Crystal; Case; Method; Remark; Transition level above valence band of GaAs (+1/-1) [eV]
near-interface As vacancy at Al2O3 on As-terminated GaAs(001); 6.5 Å into the GaAs from interface 1, the upper As-terminated (001) face of GaAs against Al2O3, at a site bonded to 4 Ga; HISS; "one site in one model; not converged with the cell's size; the same calculation in HSE06 missed its lab check"; 0.96